Calculations on Si-site Sc adjacent to C-site F in 4H-silicon carbide (4H polytype, charge -1, spin 1/2, on the hexagonal site of Si and the quasi-cubic site of C, about Cs symmetry, nucleus: C with 4 Si at 1.84 to 1.90 Å, 3.55 Å from the atom with the most spin, mean of 2 alike) with r2SCAN on HSE06 geometries (remark: in a test radical the isotropic part was over 25% off the all-electron value) yield a carbon-13 contact hyperfine coupling of 11.9 MHz and an anisotropic ¹³C HFC A_aniso (A∥ = A_iso + 2A_aniso) of 2.42 MHz.